Calculated properties

* gaseous bis(cyclopentadienyl)strontium (SrCp2), Sr atom (bonded to 10 C), isolated molecule: PBEsol ΔSCF on r²SCAN+rVV10 geometries (remark: its lab check passed, but lacked some of these elements; its calibration, in a metal, may not carry over) core-level Sr 3d5/2 binding energy (from the vacuum level, calibrated to one measured line) 139.71 eV
* tetragonal (P42/nmc) ZrO2 with La on 6.25% of the cation sites and Ta on 6.25% of the cation sites, stress-free, one quasi-random Zr28La2Ta2O64 cell: HSE06 (remark: the same calculation in r2SCAN+rVV10 missed its lab check) mean static permittivity (at fixed strain) 49.6, lowest principal static permittivity (at fixed strain) 20.4, middle principal static permittivity (at fixed strain) 58.8, highest principal static permittivity (at fixed strain) 69.5
* CH3I(ads) → CH3(ads) + I(ads) on Si-terminated tetragonal MoSi2(112): optB88-vdW//rev-vdW-DF2 (remark: the same calculation in rev-vdW-DF2 missed its lab check) activation barrier from the adsorbed reactant 0.45 eV, energy of the transition state relative to the gas-phase reactant -0.12 eV
* Ti impurity at the hcp Ru (10-11)[1-210] symmetric tilt GB, substituting for Ru, 2.53 solute atoms per nm²: r²SCAN + Landauer transport (remark: this method missed its lab check on pure metals' clean boundaries; may not be converged) specific resistance added to the clean boundary's 0.15 fΩ m², specific resistance 0.434 fΩ m², mean electron reflection probability 41.4 %, Landauer conductance per area 0.9532 ×10¹⁵ S/m²
* HCN on Hf/N-terminated HfN(100): rev-vdW-DF2 (remark: this method missed its lab check on binding energies; the program warned about an electronic state) harmonic free energy of adsorption at 10 Pa (200 °C) -0.60 eV, harmonic free energy of adsorption at 10 Pa (300 °C) -0.35 eV, harmonic free energy of adsorption at 10 Pa (400 °C) -0.10 eV
* a C dangling bond (backed by three Si) with added H near the interface of SiO2 on 4H-SiC(11-20), 0.9 Å into the 4H-SiC from interface 2: HISS (remark: one site in one model; a lower structure may be missing; the same calculation in HSE06 missed its lab check) passivation reaction energy (negative if exothermic) exchanging atoms with H2 molecules (Fermi level at mid-gap of 4H-SiC) -2.07 eV
* SiO2 on a Si(001) substrate (model #2), Si dangling bond (backed by three Si, a model of the Pb1 centre) near the interface, 1.1 Å into the Si from interface 2, total charge +1, reaction: Si-H + H on an anion → bare Si + H2: HSE06 + transition-state theory with a kT/h prefactor (remark: one path at one site in one model; the H2 is bound to the site; this method missed its lab check) log10 of the zero-point-corrected forward rate per second (at 125 °C) 6.5, log10 of the zero-point-corrected forward rate per second (at 400 °C) 9.3, log10 of the zero-point-corrected reverse rate per second (at 125 °C) 8.8, log10 of the zero-point-corrected reverse rate per second (at 400 °C) 10.7
* gas-phase dissociative electron attachment e⁻ + PHEt → PEt⁻ + H: ωB97M-V//ωB97X-D3(BJ) (remark: not checked against measurements) thermochemical threshold energy at 0 K 2.49 eV
* Ta(N(CH3)2)5(ad) → Ta(N(CH3)2)4(ad) + N(CH3)2(ad) on Al3Ta(110) (Al-terminated): harmonic transition-state theory on RPBE//rev-vdW-DF2 (remark: the reactant is unbound in this method, so this means little) log10 of the forward rate constant in s⁻¹ (200 °C) -9.1, log10 of the forward rate constant in s⁻¹ (300 °C) -6.0, log10 of the forward rate constant in s⁻¹ (400 °C) -3.8
* slab model of the orthorhombic Pbcn ZrO2 (110) surface (free-standing, 3 cation layers), indexed on a 5.0 × 5.6 × 5.2 Å cell, bare: HSE06 on r²SCAN+rVV10 geometries (remark: not checked against measurements; the Pbcn crystal isn't quite a minimum; it may have no barrier to the lower form; only metastable; the k-mesh can miss a band edge) ionisation energy (mean of both faces) 7.03 eV, electron affinity (mean of both faces) 1.71 eV, theoretical band gap (counting any surface states) 5.31 eV
* hydroxylated monoclinic HfO2(-111) surface (2.3 terminal OH/nm², 2.3 bridging OH/nm²), F atom (bonded to Xe, and to Hf of the surface) of intact adsorbed XeF2, coverage 0.76 per nm²: r²SCAN+rVV10 (remark: at best metastable, as a reacted form is lower) bond length F-Xe 2.08 Å, bond length F-Hf (to the surface) 2.26 Å, height above the adsorbate-free surface's top heavy atom 0.4 Å
* P_Se defect in a free-standing 1T-PtSe2 monolayer: HSE06 (remark: such values missed their lab check) transition level above valence band (+1/0) 0.15 eV, transition level below conduction band (+1/0) 1.83 eV, transition level relative to the vacuum level (+1/0) -5.98 eV, transition level above valence band (0/-1) 1.19 eV, transition level below conduction band (0/-1) 0.79 eV, transition level relative to the vacuum level (0/-1) -4.94 eV